Q: What does r²SCAN give for an O atom (bonded to 4 Zn; 3.51 Å from the defect) at interstitial H (charge -1; as a hydroxyl; nearest metals Zn at 2.4 Å, Zn at 2.4 Å, In at 2.6 Å, Zn at 2.7 Å and Zn at 2.7 Å) in amorphous oxide with a metal composition of In:Ga:Zn = 1:3:6 (remark: not checked against measurements; a learned potential made the glass; metals trap two of the electrons, and in HSE06 such forms are almost never as stable as charge +1; without the cell's charged background, about 0.2 eV higher per unit of positive charge; with the core hole its sign may differ)?
A: The O 1s binding energy shift without final-state effects, relative to the O average in the defect-free film is 0.02 eV and the initial-state O 1s core-level binding energy shift relative to the same atom in the defect-free structure is 0.07 eV.

Task: estimate the transition-state theory on ωB97M-V//r2SCAN+rVV10 result for the reaction OH* + iPrOH → OiPr* + H2O (iPrOH = isopropanol) on methyl-terminated amorphous SiO<sub>2</sub> with residual OH (2.8 Si-CH<sub>3</sub> and 1.4 OH per nm²), a model of SiOCH (1.45 nm² surface unit cell, gas-phase pressure of 10 Pa) (remark: r2SCAN+rVV10 missed its lab check on sticking probabilities; one patch of a glass that a learned potential made; the slab may have a lower form).
Answer: Arrhenius activation energy referenced to the adsorbed state at 250 °C 1.32 eV, common logarithm of the forward reaction rate coefficient (per second, from the adsorbed state) at 250 °C -1.2, log10 of the backward rate constant (s⁻¹) at 250 °C 0.2 and log10 of the reaction probability at 250 °C -11.1

Task: estimate the r²SCAN result for an O atom (bonded to 3 In and 1 Zn at 2.10 to 2.35 Å) in amorphous In-Ga-Zn oxide (In:Ga:Zn = 3:1:2) (defect-free, quenched sample 2) (remark: such values missed their lab check; a learned potential made the glass; the sign means little, as η is near 1).
Answer: ¹⁷O quadrupolar coupling constant C_Q -1.33 MHz and EFG asymmetry parameter η 0.91

Task: estimate the r2SCAN with semicore states result for an O atom (bonded to 2 In and 1 Ga at 1.82 to 2.34 Å) in amorphous In-Ga oxide (In:Ga = 3:1) (defect-free, quenched sample 4) (remark: such values missed their lab check; a learned potential made the glass).
Answer: ¹⁷O quadrupolar coupling constant C_Q 4.72 MHz

Q: What does ωB97M-V//r2SCAN+rVV10 give for the reaction Ga* + 3 F* + N2H4(g) → Ga vacancy + GaF3(N2H4)(g) at a top Ga atom (originally bonded to 3 F and 2 O) on F-terminated β-Ga<sub>2</sub>O<sub>3</sub>(010) (11.6 F/nm²) (cell area 1.37 nm²) (remark: not checked against measurements; the surface is metastable, as it has a lower form)?
A: The overall reaction energy per removed atom is 3.20 eV.

Q: What does ωB97M-V//ωB97X-D3(BJ) give for gaseous C2F5COF (name: pentafluoropropionyl fluoride)?
A: The energy of the optimised cation relative to the vertically ionised molecule is -0.61 eV.

Q: What does r²SCAN give for cubic cobalt disilicide (Fm-3m, #225) (fluorite lattice, stretched by the same strain in all directions in the (110) plane, thickness free to change) (remark: past the first instability in r2SCAN)?
A: The Si–Si distance for the most elongated neighbor pair under 6% biaxial strain is 3.052 Å, the Si–Si distance for the most elongated neighbor pair under 8% biaxial strain is 3.177 Å, the Si–Si distance for the most elongated neighbor pair under 10% biaxial strain is 3.278 Å, the Si–Si distance for the most elongated neighbor pair under 12% biaxial strain is 3.379 Å, the Si–Si distance for the most elongated neighbor pair under 13.5% biaxial strain is 3.447 Å and the Si–Si distance for the most elongated neighbor pair under 13.8% biaxial strain is 3.461 Å.

Q: What does PBEsol + Landauer transport give for Ti at the grain boundary of a Σ13 (431)[-111] symmetric tilt bicrystal of bcc Mo (occupying Mo lattice sites, 0.99 solutes per nm²) (remark: the same calculation in r2SCAN missed its lab check on pure metals' clean boundaries; the solute hardly binds there; the solute's site lies off the boundary plane; may not be converged)?
A: The change in specific resistance relative to the clean grain boundary is 0.015 fΩ m², the area-specific resistance is 0.786 fΩ m², the mean reflection coefficient for electrons is 49.1 % and the ballistic Landauer conductance per unit area is 0.6246 ×10¹⁵ S/m².

Q: What does r²SCAN give for Pb-doped polar orthorhombic HfO<sub>2</sub> (Pca2₁) with Pb on 6.25% of cation sites and charge-compensating vacancies on 3.12% of O sites (zero stress, single Hf<sub>30</sub>Pb<sub>2</sub>O<sub>62</sub> SQS cell, homogeneous polarization switching with polar and spacer layers interchanged) (remark: the same calculation in r2SCAN+rVV10 missed its lab check; real films switch at far lower fields)?
A: The forward intrinsic coercive field (maximum-slope estimate from the switching path) is 12.8 MV/cm and the E<sub>c</sub> (intrinsic, max. path slope, backward) is 5.7 MV/cm.

Q: What does rev-vdW-DF2 give for the reaction AlH2(Me-amd)* → AlH(Me-amd)* + H* on Al/Rh-terminated RhAl(110) (Me-amd: N,N'-dimethylacetamidinate) (remark: this method missed its lab check)?
A: The activation barrier relative to the adsorbed reactant is 0.05 eV and the E<sub>TS</sub> relative to the gas-phase reactant is -3.35 eV.

Task: estimate the r2SCAN on HSE06 geometries result for the Va<sub>Ge</sub>–F<sub>i</sub> complex in germanium-I (at the measured lattice, charge -2, spin 1/2, about C1 symmetry) (remark: probably depends on the cell's size; sensitive to the k-mesh).
Answer: combined contribution of all fluorine atoms to the net spin magnetisation 0.02 electrons and combined contribution of all germanium atoms to the net spin magnetisation 0.98 electrons

Task: estimate the ωB97M-V/SMD//B3LYP-D4 with no outer waters result for the aqueous conversion of [Zn(C3H4N2)2(H2O)4]²⁺ (octahedral, singlet, ligand bound by 2 ring N, protonated at ring N ×2) to [Zn(C3H4N2)2(H2O)2]²⁺ (tetrahedral, singlet, ligand bound by 2 ring N, protonated at ring N ×2) (balanced by liquid water; ligand, in any protonation state: imidazole) (remark: not checked against measurements).
Answer: ΔG° at 25 °C -4.2 kJ/mol

Q: What does ωB97M-V//ωB97X-D3(BJ) give for the gas-phase reaction HN(CH3)2 + Si(OCH3)(OSiH3)3 → Si(OH)(OSiH3)3 + N(CH3)3 (second reactant: a molecular model of a methoxy group; surface modeled: silica)?
A: The ratio of the Eckart tunneling-corrected to the uncorrected rate constant for the highest TS at 100 °C is 1.4, the ratio of the Eckart tunneling-corrected to the uncorrected rate constant for the highest TS at 200 °C is 1.2, the ratio of the Eckart tunneling-corrected to the uncorrected rate constant for the highest TS at 300 °C is 1.1 and the ratio of the Eckart tunneling-corrected to the uncorrected rate constant for the highest TS at 400 °C is 1.1.

Q: What does HSE06 on r2SCAN geometries give for an In atom (bonded to 6 O; 3.41 Å from the defect) at interstitial H (charge +1; as a hydroxyl; nearest metals Ga at 2.3 Å, Zn at 2.5 Å, In at 2.5 Å, Ga at 2.6 Å and Zn at 2.9 Å) in amorphous oxide with a metal composition of In:Ga:Zn = 2:1:2 (remark: such values missed their lab check, which had only other elements; a learned potential made the glass)?
A: The ¹¹⁵In nuclear quadrupole coupling constant (C_Q) is 356 MHz.

Task: estimate the r²SCAN result for an In atom (with a share of the trapped electrons; neighbours O at 2.11 and 2.26 Å; nearest metal Ga at 2.91 Å; 2.31 Å from the defect) at an O vacancy holding one H (charge -1; as H on metal; the missing O was bonded to 1 In, 1 Ga and 2 Zn; nearest metals Zn at 1.9 Å, Ga at 1.9 Å, In at 2.3 Å, Zn at 2.4 Å and Ga at 3.5 Å) in amorphous InGaZnO4 of low density (5.53 g/cm³) (remark: not checked against measurements; a learned potential made the glass; it may ionize in a larger cell; metals trap two of the electrons, and in HSE06 such forms are almost never as stable as charge +1; without the cell's charged background, about 0.2 eV higher per unit of positive charge; with the core hole its sign may differ).
Answer: In 1s binding energy shift without final-state effects, relative to the In average in the defect-free film 0.14 eV and initial-state In 1s core-level binding energy shift relative to the same atom in the defect-free structure 0.23 eV

Task: estimate the r2SCAN+rVV10 result for a shorted capacitor of wurtzite AlN (0001) between VO2-ended SrVO3(001) electrodes (8 cation planes thick, cubic perovskite SrVO3 strained to fit the film, abrupt single-domain model, planes counted from the interface that the polarization points away from) (remark: not checked against measurements; an electrode reconstructed).
Answer: out-of-plane polar cation–anion displacement δ<sub>z</sub> in cation plane 7 0.56 Å and out-of-plane polar cation–anion displacement δ<sub>z</sub> in cation plane 8 0.55 Å